Within r²SCAN ΔSCF on r²SCAN+rVV10 geometries, a surface Zn atom (bonded to 3 O, and to N of the adsorbate; 1.1 Å below the adsorbate-free surface's top heavy atom; one of 2 alike) beside intact adsorbed Hf(NMe2)4 on (0001) face of wurtzite-structure ZnO after hydroxylation, carrying 5.6 OH bridges per nm² (coverage 0.92 per nm²) (remark: its lab check passed, but had no case like this; the slab has an unscreened polarization field; the slab's own field lowers the top's lines by roughly 0.2 eV against the substrate's; a bond of the surface opens) is found to have a Zn 2p3/2 CLS relative to the substrate component of 0.08 eV and an initial-state term of ΔE_B(Zn 2p3/2) relative to the substrate line of 0.11 eV.